DFT results

hydroxylated wurtzite ZnO(0001), with 5.6 bridging OH per nm², S atom (bonded to H and C, and to Zn of the surface; donating an H bond to O) of intact adsorbed EtSH, coverage 0.92 per nm² / r²SCAN+rVV10 (remark: the slab has an unscreened polarization field; at best metastable, as a reacted form is lower; a bond of the surface opens) / length of the S–H bond: 1.36 Å / length of the S–C bond: 1.83 Å / interatomic distance of the S-Zn bond (adsorbate to substrate): 2.44 Å / H···O hydrogen-bond length (as donor): 2.21 Å / z coordinate relative to the highest non-hydrogen atom of the slab without adsorbate: 1.0 Å